Calculated properties

A surface W atom (bonded to 10 W, and to Cl and Mo of the adsorbate; level with the adsorbate-free surface's top heavy atom; one of 2 alike) beside reacted MoO2Cl2 (split into ClMoO2 (on W) and Cl (on W)) on adsorbate-free W (110) facet (adsorbate coverage of 0.88 per nm²) was studied in r²SCAN+rVV10 (remark: other products may be lower), where its minimum W–W bond length equals 2.66 Å, its maximum bond distance r_max(W–W) equals 3.33 Å, its d(W–Cl_ads) equals 2.64 Å and its d(W–Mo_ads) equals 2.67 Å.